[DD-RSH-CAM] wurtzite InN, Clᵢ defect: closest chlorine–nitrogen distance, charge state +1 = 1.74 Å
[DD-RSH-CAM] YAl3N4 (space group Cm), interstitial Cl, an ordered alloy (remark: this charge state isn't settled): closest chlorine–nitrogen distance, charge state +1 = 1.69 Å, closest chlorine–nitrogen distance, charge state 0 = 2.23 Å, closest chlorine–aluminum distance, charge state -1 = 2.30 Å